We ran LAK on r2SCAN geometries on an O atom (bonded to 2 In, 1 Ga and 1 Zn; 3.92 Å from the defect) at an O vacancy holding one H (charge +1; as H on metal; the missing O was bonded to 1 In and 2 Zn; nearest metals Zn at 1.8 Å, In at 2.2 Å, Zn at 2.3 Å, In at 2.8 Å and Ga at 3.1 Å) in amorphous InGaZnO4 quenched at 270 K/ps (remark: such values missed their lab check; a learned potential made the glass; includes a lasting rearrangement of the glass) and found that its NQCC C_Q for ¹⁷O is 2.30 MHz.
When the loss of one H atom from adsorbed CH3CH(CH3)OH to the Ir(111) surface, leaving CH3CH(CH3)O* and H* is calculated with harmonic transition-state theory on RPBE//rev-vdW-DF2, the lg(k_fwd/s⁻¹) at 200 °C is 5.0, the lg(k_fwd/s⁻¹) at 300 °C is 6.3, the lg(k_fwd/s⁻¹) at 400 °C is 7.2, the log10 of the backward rate constant in site⁻¹ s⁻¹ at 300 °C and unit coverages is 8.5 and the log10 of the probability of reaction per surface impingement from the gas at 300 °C is -11.2.
When the gas-phase dissociative ionization e⁻ + HfCpH2 → HfCpH + H⁺ + 2 e⁻ is calculated with ωB97M-V//ωB97X-D3(BJ) (remark: not checked against measurements; a ground state's spin is unsure; spin-contaminated; a structure keeps a stray imaginary mode), the 0 K thermochemical threshold energy is 16.56 eV.
We ran RPBE on rescaled r2SCAN geometries on a H interstitial defect in silver (Ag) (Fm-3m) (competing low-energy geometry, H–Ag coordination number 4, d(H–nearest ideal Ag site) = 1.78 Å) (remark: not checked against measurements) and found that its energy above the r2SCAN ground-state configuration (H coordinated by 6 Ag, ZPE not included) is 0.02 eV.
When strontium titanate (SrTiO3) (Pm-3m) (Pm-3m perovskite, shear plane (110), shear direction [1-10], all other stresses zero) is calculated with RPBE (remark: in r2SCAN the structure is unstable, or nearly so, even before it's strained), the shear stress (true) at 21% applied shear strain is 15.5 GPa, the shear stress (true) at 24.5% applied shear strain is 16.7 GPa, the shear stress (true) at 28% applied shear strain is 17.3 GPa, the shear stress (true) at 31.5% applied shear strain is 17.6 GPa, the shear stress (true) at 35% applied shear strain is 17.4 GPa and the shear stress (true) at 38.5% applied shear strain is 17.1 GPa.
When RuO4 adsorbed on a full inhibitor layer of CF3COOH (bound by CF3COOH → C2O2F3* + ½ H2; 5.6 per nm²), less one molecule per cell, on TiN(100) (clean surface) (cell footprint 1.78 nm², gas pressure set to 10 Pa) is calculated with transition-state theory on optB88-vdW//r2SCAN+rVV10 (remark: not checked against measurements; with estimated vibrations), the log10 of the fractional coverage of physisorbed or chemisorbed intact molecules in equilibrium with the gas at 250 °C, not counting reactions is 0.0.
We ran PBEsol on perovskite-type SrCeO3 (space group Pnma, zero stress, pseudocubic axes with a ≤ b ≤ c) (remark: not checked against measurements) and found that its mean octahedron–anion–octahedron bond angle is 144.8 ° and its largest cell-angle deviation Δθ_max from 90° is 1.5 °.
When the gas-phase dissociative ionization e⁻ + Co(MeCp)(CO)2 → Co(CO)2⁺ + MeCp + 2 e⁻ is calculated with B2GP-PLYP-D3(BJ)//ωB97X-D3(BJ) (remark: not checked against measurements), the 0 K thermochemical threshold energy is 11.61 eV.
We ran PBE0-D3(BJ)//ωB97X-D3(BJ) on gaseous MnH(CO)3 (name: tricarbonylhydridomanganese) (remark: not checked against measurements) and found that its vertical photodetachment energy of the anion is 2.07 eV.
When an In atom (bonded to 6 O; 2.79 Å from the defect) at interstitial H (charge +1; as a hydroxyl; nearest metals In at 2.4 Å, In at 2.4 Å, In at 2.8 Å, In at 2.9 Å and In at 3.3 Å) in amorphous In2O3 is calculated with r2SCAN (remark: not checked against measurements; a learned potential made the glass; without the cell's charged background, about 0.2 eV higher per unit of positive charge; with the core hole its sign may differ), the initial-state In 1s core-level binding energy shift relative to the In average in the defect-free film is -0.03 eV and the initial-state ΔBE(In 1s) vs. the same atom without the defect is 0.05 eV.
We ran r2SCAN on wurtzite-structure Al0.67Sc0.33N with 8.33% of its cation sites occupied by Y ((0001) growth plane, -2% biaxial strain, one quasi-random Al28Sc16Y4N48 simulation cell, free of domain walls) (remark: not checked against measurements) and found that its piezoelectric tensor element e33 is 1.91 C/m², its piezoelectric tensor element e31 is -0.69 C/m², its piezoelectric tensor element e15 is -0.43 C/m² and its piezoelectric stress constant e31,f of a clamped thin film is -1.73 C/m².
When the loss of one H atom from adsorbed CHCHCO to the Ru(0001) surface, leaving CCHCO* and H* is calculated with rev-vdW-DF2 (remark: not checked against measurements), the energy of reaction with all species adsorbed separately is -0.20 eV.
When a C atom (in C8H10O2Ru; bonded to O and Ru, and to 3 W of the surface) of the adsorbed product of the step Ru(dmbd)(CO)3 → Ru(dmbd)(CO)2* + CO* (dmbd = 2,3-dimethylbutadiene) on adsorbate-free W (110) facet (areal coverage of 0.88 per square nanometer) is calculated with r2SCAN ΔSCF on r2SCAN+rVV10 geometries (remark: its lab check passed, but had no case like this; the product may have lower forms), the C 1s core-level binding energy relative to E_F (calibrated against one experimental peak) is 284.52 eV.
We ran B2GP-PLYP-D3(BJ)//ωB97X-D3(BJ) on the gas-phase dissociative ionization e⁻ + SnCl2(OMe) → SnCl2⁺ + OCH3 + 2 e⁻ (remark: not checked against measurements) and found that its 0 K thermochemical threshold energy is 11.25 eV.
When a surface O atom (bonded to 2 Si; 1.6 Å below the surface's top heavy atom; one of 17 alike) of SiO2 (amorphous, dried, strained and exposed Si, free OH: 1.4/nm²) is calculated with r2SCAN on r2SCAN+rVV10 geometries (remark: one small patch, and a learned potential made the glass; the surface is metastable, as it has a lower form), the ground-state QTAIM charge of O is -1.60 e, the Q_Bader of O (final state, incl. core-hole charge) is -0.91 e and the initial-state ΔBE(O 1s) range across like atoms (max − min) is 0.67 eV.
We ran ωB97M(2) with measured sublimation enthalpies and rev-vdW-DF2's formation energy of the solid on the reaction consuming 2 PtCl2(CO)2(g) and 8 SiHCl3(g) and releasing 7 SiCl4(g), 4 CO(g) and 4 H2(g) per Pt2Si(s) formed (remark: the same calculation in ωB97M-V missed its lab check) and found that its ΔH_rxn(298 K) is -4.28 eV.